Computed values

Q: What does LDA give for Al<sub>2</sub>AsP [P-4m2, no. 115] (remark: doubtful: it includes the strain energy of another functional's geometry)?
A: The mixing energy relative to AlP and AlAs in the F-43m structure is 6.093 meV/atom.